Simulation summary

According to r2SCAN meta-GGA, Nb11W5 in Pm-3m has a net magnetization of 0.00 μB/atom.